First-principles data

PBEsol predicts that Sr2SiGeH12 (space group R-3m) (+2.4% biaxial strain in the (0001) plane) (remark: doubtful) has a hole effective mass mh* harmonically averaged over directions of 0.566 m₀.
SCAN gives Mg4SSe2Te (space group C2) a calculated bandgap of 2.92 eV.
PET-OMat-S (machine-learned potential) predicts that PtNiCoTa (space group F-43m) has an enthalpy of formation of -0.29 eV atom⁻¹.
PBEsol gives YBa2SrTe4 (space group P2/m) a V/N of 35.9 Å3/atom.
MACE-MPA-0 (machine-learned potential) gives K2CP2 (space group C2/m) an enthalpy of formation of -0.12 eV atom⁻¹.
EAM (force field) predicts that μ-phase Ni6Ta7 has a min. optical phonon freq. at Γ (imag. as negative) of 31.92 cm^-1.
PBEsol gives Sn2AgAuPd (space group P3m1) (remark: without LO-TO splitting) an ω_max(Γ) of 177 cm^-1.
r²SCAN+D4 predicts that BaP2O4H4 (space group Ccce) ([001] axis strained uniaxially by -1%) has a hole effective mass mh* harmonically averaged over directions of 1.514 m₀.
PBEsol predicts that Ga2RuNiZr8 (space group P422) has a min. optical phonon freq. at Γ (imag. as negative) of 47.11 cm^-1.
PBEsol predicts that Ir3Mn2Ge (space group P-3m1) (at 6 GPa) has an electronic DOS in a window of about ±0.2 eV centered on the Fermi energy of 0.435 states/eV per atom, a G_Hill of 102.8 GPa, an E_Hill of 274.2 GPa, an elastic stiffness coefficient c11 of 441.5 GPa, an elastic stiffness coefficient c12 of 212.1 GPa and an elastic stiffness coefficient c13 of 170.8 GPa.
PBEsol gives LiMgRbTe2 (space group I-4m2) a calculated Eg^dir of 2.352 eV.
r²SCAN+D3(BJ) predicts that InGaAl4Se6 (space group Cm) (+3.38% shear strain between [010] and [001]) has a ΔE vs. the undeformed cell of 0.716 meV atom⁻¹ and a shear stress τ of 0.270 GPa.
PET-OMat-S (machine-learned potential) gives SnSi6C7 (space group Imm2) (remark: without LO-TO splitting) an ω_max(Γ) of 885 cm^-1.
PBEsol gives K2PtBr6 (space group P4/mnc) (+2.25% biaxial strain in the (001) plane) an out-of-plane strain ε⊥ for the (001) orientation of -2.399 %.
LAK predicts that Al2NiRu (space group P4/mmm) ((100) biaxial strain, ε = +1%) has a calculated bandgap of 0.00 eV.
r²SCAN gives Al5NiWTi (space group P2) (+3% strain along [010], no Poisson relaxation) a reflectivity at 589 nm of 47.74 %, an index of refraction n for 589 nm light of 3.498, an imaginary part of the refractive index at 589 nm of 2.558, an index of refraction n for 193 nm light of 1.674 and an imaginary part of the refractive index at 193 nm of 2.849.
r²SCAN+rVV10 gives AlCu2Co2Ni (space group Imm2) (keeping the IrCo2Cu2Al lattice) a DOS spin polarization near EF of -50.17 % and a largest local magnetic moment (spin contribution) of 1.899 Bohr magnetons.
vdW-DF2 predicts that IrTiHf2O8 (space group C2/m) ((001) biaxial strain, ε = -4.5%) has a magnetic moment per atom of 0.08 μB per atom.
PBEsol predicts that CoNb2 (space group P-3m1) has a lattice parameter a of 4.398 angstrom, a lattice parameter c of 5.381 angstrom, a ρ_calc of 9.017 g/cc, an average nearest-neighbor distance ⟨dNN⟩ of 2.643 angstrom, a minimum first-shell coordination distance d_min of Nb of 2.621 angstrom and a distance from Nb to its farthest first-shell neighbor of 3.163 angstrom.
LAK gives scheelite-type zirconium orthosilicate (remark: doubtful) an electron effective mass of 3.88 m₀.
MVS predicts that SnPtRhSc (space group I-4m2) ((110) biaxial strain, ε = +1.5%) has an electronic DOS in a window of about ±0.2 eV centered on the Fermi energy of 0.363 states/eV per atom and an average vF of 3.107 10⁵ m/s.
HSE06 predicts that pyrochlore bismuth pyrostannate (space group Fd-3m) ([110] axis strained uniaxially by -1%) has a calculated Eg^dir of 4.213 eV and a median optical transition energy of 7.459 eV.
PBEsol gives Zn3Au (space group Pmm2) a transverse sound velocity vt of the polycrystalline aggregate of 1.913 km/s and a Debye temperature derived from elastic moduli of 261.1 K.
rev-vdW-DF2 gives MoCu2Cl6 (space group R-3) ((0001) biaxial strain, ε = -0.75%) an electronic DOS in a window of about ±0.2 eV centered on the Fermi energy of 0.478 states/eV per atom, a DOS spin polarization near EF of 99.99 %, a largest local magnetic moment (spin contribution) of 1.746 Bohr magnetons, a ΔE vs. the undeformed cell of 0.749 meV atom⁻¹ and an average of the two in-plane principal stresses (tension taken as positive) of -0.539 GPa.